First-principles data

## clean molybdenum (110) surface, reaction C6H6N* + H2 → aniline + H* at a full inhibitor layer of aniline (bound by aniline → C6H6N* + ½ H2; 2.6 per nm²), in-plane cell area 1.54 nm², pressure of the gas 10 Pa
transition-state theory on r2SCAN+rVV10 results
remark: this method missed its lab check on layers' densities and losses; a higher saddle may lie on the way
Arrhenius activation energy for reaction from the adsorbed state (250 °C): 1.12 eV
log10 of the prefactor of the reaction from the adsorbed state in s⁻¹ at 250 °C: 9.6
log k (base 10, k in s⁻¹) for the surface reaction from the adsorbed state at 250 °C: -1.2
lg(k_rev/s⁻¹), T = 250 °C: 1.4
log10 of the probability of reaction per gas-surface collision at 250 °C: -21.4

## NH2/NH-terminated amorphous Si3N4 (4.3 NH2/nm², 4.3 NH/nm²), reaction [C5H7O2]* + HfCp(NMe2)3 → NMe2* + [C5H7O2]Hf(C5H5)(NMe2)2 (HfCp(NMe2)3 = (cyclopentadienyl)tris(dimethylamido)hafnium) at a full inhibitor layer of acetylacetone (enol) (bound by Hacac + NH2* → C5H7O2* + NH3; 3.4 per nm²), in-plane cell area 1.16 nm², pressure of the gas 10 Pa
transition-state theory on r2SCAN+rVV10 results
remark: not checked against measurements; a structure isn't fully relaxed; from a constrained structure, not a true saddle; its edge-sharing tetrahedra may be unusually reactive; one patch of a glass that a learned potential made; other bonds change too; the slab has a lower form; with estimated vibrations
Arrhenius activation energy for reaction from the adsorbed state (250 °C): 5.38 eV
log10 of the prefactor of the reaction from the adsorbed state in s⁻¹ at 250 °C: 13.1
log k (base 10, k in s⁻¹) for the surface reaction from the adsorbed state at 250 °C: -38.7
log10 of the probability of reaction per gas-surface collision at 250 °C: -53.5

## amorphous SiO2 with 4.1 OH per nm², reaction O-H* + Mo(NtBu)2(NMe2)2 → O-Mo(NtBu)2(NMe2)* + HNMe2 (Mo(NtBu)2(NMe2)2 = bis(tert-butylimido)bis(dimethylamido)molybdenum) at a full inhibitor layer of bis(dimethylamino)dimethylsilane (bound by SiMe2(NMe2)2 + H* → SiC4H12N* + C2H7N; 2.1 per nm²), 1.45 nm² cell, gas at 10 Pa
transition-state theory on rev-vdW-DF2//r2SCAN+rVV10 results
remark: not checked against measurements; from a constrained structure, not a true saddle; one patch of a glass that a learned potential made; the slab has a lower form; with estimated vibrations
Arrhenius activation energy for reaction from the adsorbed state (250 °C): 1.03 eV
log k (base 10, k in s⁻¹) for the surface reaction from the adsorbed state at 250 °C: -2.1
lg(k_rev/s⁻¹), T = 250 °C: 9.0
log10 of the probability of reaction per gas-surface collision at 250 °C: -15.9

## amorphous Ta2O5 surface bearing 4.7 OH groups per nm², reaction O-H* + HfCl4 → O-HfCl3* + HCl at a full inhibitor layer of acetylacetone (enol) (bound by Hacac + OH* → C5H7O2* + H2O; 3.1 per nm²), less one molecule per cell,, in-plane cell area 1.27 nm², pressure of the gas 10 Pa
transition-state theory on ωB97M-V//r2SCAN+rVV10 results
remark: not checked against measurements; from a constrained structure, not a true saddle; one patch of a glass that a learned potential made; the slab has a lower form; with estimated vibrations
Arrhenius activation energy for reaction from the adsorbed state (250 °C): 0.95 eV
log k (base 10, k in s⁻¹) for the surface reaction from the adsorbed state at 250 °C: 3.9
lg(k_rev/s⁻¹), T = 250 °C: 11.5
log10 of the probability of reaction per gas-surface collision at 250 °C: 0.0